Calculated properties

Ba3WN4 [Pbca]
functional: DFT (r2SCAN)
shear modulus: 21 GPa
Young's modulus: 56 GPa

orthorhombic tin(II) oxide [Cmce]
functional: vdW-DF3-opt2
net magnetic moment: 0.00 μB per atom

Heusler Au2ZrIn [Fm-3m]
functional: r²SCAN+rVV10
formation energy: -0.53 eV per atom

Ta3W6Mo [P4/mmm]
functional: DFT (r2SCAN)
net magnetic moment: 0.00 μB per atom

triclinic Li4FeNbW2O12 [P1], neutral O vacancy, O-rich regime
functional: r²SCAN+U
formation energy: 3.40 eV

tetragonal ordered Hf0.5Ti0.5N [P4/mmm], (110) surface, sites: 1
functional: RPA, on RPBE's structures
adsorption energy of H in the RPA: -0.33 eV

Pb2TeO5 [C2/c]
functional: HSE06+D3
net magnetic moment: 0.00 μB per atom

Y6GaS5 [C2/m]
functional: r²SCAN+rVV10
theoretical band gap: 0.00 eV